Computed values

LDA run on Si2 Te1 (space group Cmcm) finished: V/N = 24 A^3/atom
r²SCAN run on Ca1 Ge4 La1 Mn4 (space group P4/mmm) (remark: doubtful) finished: V/N = 20 A^3/atom
HSE06 run on Mg2MoInO6 (space group R3) finished: V/N = 11 A^3/atom
PET-OMat-S (machine-learned potential) run on GeSi13 (space group Cm), at 1.5 GPa finished: V/N = 20 A^3/atom